Simulation summary

* sellaite (magnesium fluoride), rhodium substitutional on magnesium: HSE06 closest rhodium–fluorine distance, charge state -1 2.21 angstrom, Rh displacement from the ideal lattice site, charge state -1 0.00 angstrom